Simulation summary

DFT-PBE gives PbSi5N8 in R-3m, No. 166 (ε_biax = -0.75% in the (0001) plane) an out-of-plane strain normal to (0001) of 0.279 %. DFT-PBEsol predicts that hexagonal Li3P in P6_3/mmc, No. 194 (ε_biax = +3% in the (0001) plane) has an out-of-plane strain normal to (0001) of -0.178 %. DFT-r2SCAN gives Ca3BN2Br3 in R32 (+1% biaxial strain in the (0001) plane) an out-of-plane strain normal to (0001) of -0.755 %. DFT-r2SCAN predicts that ordered NaTa0.5Nb0.5O3 in R3, No. 146 (ε_biax = -1% in the (0001) plane) has an out-of-plane strain normal to (0001) of 0.753 %. DFT-PBE gives Cd2Hg2ZnTe5 in R3m (+0.75% biaxial strain in the (0001) plane) an out-of-plane strain normal to (0001) of -0.528 %. DFT-PBE predicts that Mn3SnN in R-3m (+1.6% biaxial strain in the (0001) plane) has an out-of-plane strain normal to (0001) of -0.825 %. DFT-PBEsol predicts that AlAsO4 in P3121 (+3% biaxial strain in the (0001) plane) has an out-of-plane strain normal to (0001) of -1.169 %. DFT-PBEsol predicts that InGa3Al2N6 in R3, No. 146 (ε_biax = -1.5% in the (0001) plane) has an out-of-plane strain normal to (0001) of 0.847 %. DFT-PBEsol gives Zr2TaNb2N5 in R3m (-1.5% biaxial strain in the (0001) plane) an out-of-plane strain normal to (0001) of 1.693 %. DFT-r2SCAN predicts that Ga3Al2N5 in R3m (+0.75% biaxial strain in the (0001) plane) has an out-of-plane strain normal to (0001) of -0.303 %. r2SCAN+D3(BJ) predicts that TaWMoS6 in P3m1, No. 156 (ε_biax = -0.75% in the (0001) plane) has an out-of-plane strain normal to (0001) of 0.319 %. DFT-PBEsol predicts that Mo7RuN8 in P-3m1, No. 164 (ε_biax = -1.5% in the (0001) plane) has an out-of-plane strain normal to (0001) of 0.876 %. DFT-PBEsol gives LaN3O6 in R3m, No. 160 (ε_biax = -2.4% in the (0001) plane) an out-of-plane strain normal to (0001) of 2.036 %. DFT-PBE predicts that In2NP in R3m, No. 160 (ε_biax = +2% in the (0001) plane) has an out-of-plane strain normal to (0001) of -1.121 %. DFT-PBEsol predicts that ordered Ge0.2Si0.8C in P3m1, No. 156 (ε_biax = -0.5% in the (0001) plane) has an out-of-plane strain normal to (0001) of 0.101 %. PBE+D3(BJ) gives ZrTe2 in P-3m1, No. 164 (ε_biax = +1% in the (0001) plane) an out-of-plane strain normal to (0001) of -0.426 %. DFT-PBE gives ordered In0.5Ga0.5AlO3 in R3, No. 146 (ε_biax = +2% in the (0001) plane) an out-of-plane strain normal to (0001) of -1.270 %. rVV10 predicts that ordered GaTe0.25Se0.25S0.5 in P3m1, No. 156 (ε_biax = +1% in the (0001) plane) has an out-of-plane strain normal to (0001) of -0.722 %. DFT-PBE predicts that rhombohedral GaLaO3 in R-3c, No. 167 (ε_biax = +2.4% in the (0001) plane) has an out-of-plane strain normal to (0001) of -1.457 %. DFT-PBEsol predicts that In6GaTe6Se in R3m (-1% biaxial strain in the (0001) plane) has an out-of-plane strain normal to (0001) of 1.119 %. PBE+D3(BJ) gives Bi6TeSe5 in P3m1 (+1% biaxial strain in the (0001) plane) an out-of-plane strain normal to (0001) of -1.159 %. DFT-PBE gives mu-Nb7Ni6 (ε_biax = +1% in the (0001) plane) an out-of-plane strain normal to (0001) of -0.768 %. DFT-PBE predicts that MgS in P3m1, No. 156 (ε_biax = +2% in the (0001) plane) has an out-of-plane strain normal to (0001) of -1.583 %. DFT-PBEsol predicts that Ru (ε_biax = +0.5% in the (0001) plane) has an out-of-plane strain normal to (0001) of -0.286 %.